Formula  Space group  lab value  Theory  Formation energy [eV per atom]
Rb3Ba4O  P4/mmm, No. 123  -  r²SCAN+rVV10  -0.54
LuAgS2  R3m, No. 160  -  r2SCAN meta-GGA  -1.49
Nb3ReCo2  Fmm2, No. 42  -  r2SCAN meta-GGA  -0.09
Pb3Nb6Si4O26  P31m  -  r2SCAN meta-GGA  -2.72
RbLa2CuTe4  Cmcm  -  r2SCAN meta-GGA  -1.49
Pb(SCN)2  C2/m  Pb(SCN)2 (C2/c): formation enthalpy = 27.5 kcal/mol (298 K)  r²SCAN+rVV10  0.11
CdAs2O6 (cadmium metaarsenate)  P-31m, No. 162  -  HSE06 hybrid DFT  -1.30
Rb2BeSiO4  F-43m  -  PBE0  -2.48
Na5TiNb3O12  P3, No. 143  -  GGA-PBEsol  -2.49
RhPoBr  C2/m  -  r²SCAN+rVV10  -0.42
TlBiTe2 (thallium bismuth ditelluride)  R-3m, No. 166  -  r2SCAN meta-GGA  -0.36
CuSbPoI2  P3m1  -  HSE06+D3  -0.18
Na4O(O2)  P2/m, No. 10  -  r2SCAN meta-GGA  -1.22
ThAg2  I4/mmm, No. 139  -  GGA-PBEsol  -0.07
LiPdBe2  Fm-3m, No. 225  -  r2SCAN meta-GGA  -0.27
LiInGeS4  I-4, No. 82  -  r²SCAN+rVV10  -0.81
SnSiF6  P1, No. 1  -  r2SCAN meta-GGA  -3.02
Be2GeO4  P-1, No. 2  -  HSE06 hybrid DFT  -2.35
Li2BAsO4  Cc  -  r2SCAN meta-GGA  -2.11
Li4Zn3BeN4  P-43m, No. 215  -  HSE06 hybrid DFT  -0.39
ThP2S6  P4_2/m, No. 84  -  HSE06+D3  -0.95
NaTaSeF4  Cc  -  r²SCAN+rVV10  -2.79
RbOCN (rubidium cyanate)  Ima2, No. 46  -  r²SCAN+rVV10  -1.11
RhCuAl2  P4/mmm  -  r2SCAN meta-GGA  -0.70